DFT results

Within OFR2, Al2In2N3As in Pm, no. 6 is found to have a V/N of 15.4 Å^3/atom.